Simulation summary

PBE+D3(BJ) predicts that rhombohedral AlBrLiN (R3m, #160) has a ρ of 3.029 g/cc, a mean NN distance of 2.026 Å, a lattice parameter a of 3.554 Å, a lattice constant c of 19.23 Å and a mean bond length between the Li site and its 3 nearest neighbours of 2.071 Å.
PBEsol predicts that tetragonal CsO12Os4Tl (I-4m2, #119) has a ρ of 8.333 g/cc and a mean NN distance of 2.024 Å.
PBE predicts that orthorhombic C2Nb3 (Pnma, #62) has a ρ of 8.049 g/cc, a mean NN distance of 2.244 Å, a lattice parameter a of 6.130 Å, a cell parameter along the b axis of 3.205 Å, a lattice constant c of 12.71 Å and an average distance from the Nb site to its first coordination shell of 2.327 Å.
rev-vdW-DF2 predicts that orthorhombic BeF4Sr (Pmmn, #59) has a ρ of 3.433 g/cc, a mean NN distance of 1.694 Å, a lattice parameter a of 5.373 Å, a cell parameter along the b axis of 7.285 Å, a lattice constant c of 4.266 Å and a mean bond length between the Sr site and its 4 nearest neighbours of 2.438 Å.
PBEsol predicts that AlBAs2 (Cm) has a ρ of 4.148 g/cc, a mean NN distance of 2.145 Å, a lattice parameter a of 14.69 Å, a cell parameter along the b axis of 3.438 Å, a lattice constant c of 10.73 Å and a β (conventional cell) of 123.7 degrees.
PBEsol predicts that cubic perovskite O3SrTi has a ρ of 5.141 g/cc, a mean NN distance of 2.111 Å, a lattice parameter a of 3.899 Å and a mean bond length between the Sr site and its 12 nearest neighbours of 2.757 Å. In experiments on it, the density is 5.13 g/cm³ (isometric, single crystal) and a = 3.905 Å (cubic perovskite, bulk).
PBE gives tetragonal Al5Au4Zn3 (P-42m, #111) a ρ of 8.265 g/cc, a mean NN distance of 2.615 Å, a lattice parameter a of 6.124 Å, a lattice constant c of 5.994 Å and an average distance from the Zn site to its first coordination shell of 2.797 Å.
PBEsol gives L10 NiPt ((110)-layered antiferromagnetic order) a ρ of 16.55 g/cc and a mean NN distance of 2.595 Å.
PBE predicts that CsCl-type IK has a ρ of 3.362 g/cc, a mean NN distance of 3.762 Å, a lattice parameter a of 4.344 Å and a mean bond length between the K site and its 8 nearest neighbours of 3.762 Å. As measured, IK (Fm-3m) has a density of 3.13 g/cm³ (theoretical density).
PBEsol gives BaPbZr2O6 (P4/mmm) a ρ of 7.170 g/cc, a mean NN distance of 2.249 Å, a lattice parameter a of 4.164 Å, a lattice constant c of 8.322 Å and a mean bond length between the Zr site and its 6 nearest neighbours of 2.081 Å.
r2SCAN predicts that ZrNbC2 (R-3m) has a ρ of 7.155 g/cc, a mean NN distance of 2.277 Å, a lattice parameter a of 3.240 Å, a lattice constant c of 15.94 Å and a mean bond length between the Nb site and its 6 nearest neighbours of 2.259 Å.
PBEsol gives tetragonal HfO6Pb2Ti (P4mm, #99) a ρ of 9.171 g/cc, a mean NN distance of 2.042 Å, a lattice parameter a of 5.632 Å, a lattice constant c of 4.205 Å and a minimum pair distance r_min around Pb sites of 2.530 Å.
PBE predicts that trigonal CoPdRuSi6 (P3m1, #156) has a ρ of 5.461 g/cc, a mean NN distance of 2.367 Å, a lattice parameter a of 3.825 Å, a lattice constant c of 10.44 Å and a mean bond length between the Pd site and its 8 nearest neighbours of 2.531 Å.
PBEsol gives rhombohedral C4Hf3OSc2 (R3m, #160) a ρ of 9.401 g/cc, a mean NN distance of 2.242 Å, a lattice parameter a of 3.253 Å, a lattice constant c of 39.86 Å and a mean bond length between the O site and its 6 nearest neighbours of 2.356 Å.
PBEsol predicts that tetragonal Cl2La2MnN2 (I4/mmm, #139) has a ρ of 5.914 g/cc, a mean NN distance of 2.418 Å, a lattice parameter a of 3.924 Å, a lattice constant c of 15.74 Å and a mean bond length between the La site and its 4 nearest neighbours of 2.536 Å.
PBE gives rhombohedral NiZn (R-3m, #166) (optimized from the CuPt prototype) a ρ of 8.430 g/cc, a mean NN distance of 2.531 Å, a lattice parameter a of 2.644 Å, a lattice constant c of 12.11 Å and a minimum pair distance r_min around Ni sites of 2.531 Å.
PBE+D3(BJ) predicts that TiSTe (P3m1) has a ρ of 5.255 g/cc, a mean NN distance of 2.568 Å, a lattice parameter a of 3.452 Å, a lattice constant c of 25.42 Å and a mean bond length between the Ti site and its 6 nearest neighbours of 2.604 Å.
PBE+D3(BJ) predicts that trigonal BrNZn2 (P3m1, #156) has a ρ of 5.286 g/cc, a mean NN distance of 2.089 Å, a lattice parameter a of 3.497 Å, a lattice constant c of 6.665 Å and a mean bond length between the Br site and its 3 nearest neighbours of 2.555 Å.
PBEsol predicts that monoclinic PbSSeSn (C2, #5) has a ρ of 6.965 g/cc, a mean NN distance of 2.879 Å, a lattice parameter a of 14.51 Å, a cell parameter along the b axis of 8.393 Å, a lattice constant c of 8.381 Å and a β (conventional cell) of 125.2 degrees.
PBEsol predicts that cubic BiCdPtRh (F-43m, #216) has a ρ of 14.18 g/cc, a mean NN distance of 2.867 Å, a lattice parameter a of 6.620 Å and a mean bond length between the Cd site and its 8 nearest neighbours of 2.867 Å.
PBEsol gives monoclinic Mg4SSe2Te (Pm, #6) a ρ of 3.219 g/cc, a mean NN distance of 2.534 Å, a lattice parameter a of 6.823 Å, a cell parameter along the b axis of 4.246 Å, a lattice constant c of 7.386 Å and a β (conventional cell) of 90.01 degrees.
PBEsol predicts that LiMnPO4 (R-3) (remark: not the ground state) has a ρ of 3.155 g/cc, a mean NN distance of 1.660 Å, a lattice parameter a of 4.971 Å, a lattice constant c of 23.14 Å and a minimum pair distance r_min around Mn sites of 2.091 Å. When LiMnPO4 (lithiophilite, Pnma) is measured, the density is 3.34 g/cm³.
r2SCAN gives hexagonal GeTe (P63/mmc, #194) a ρ of 4.973 g/cc, a mean NN distance of 2.917 Å, a lattice parameter a of 5.052 Å, a lattice constant c of 6.050 Å and a mean bond length between the Ge site and its 5 nearest neighbours of 2.960 Å. In experiments on GeTe (R3m), the density is 6.2 g/cm³ (approximate).
r2SCAN predicts that CdZnTe2 (P3m1) has a ρ of 5.634 g/cc, a mean NN distance of 2.703 Å, a lattice parameter a of 4.463 Å, a lattice constant c of 7.398 Å and a mean bond length between the Te site and its 4 nearest neighbours of 2.749 Å.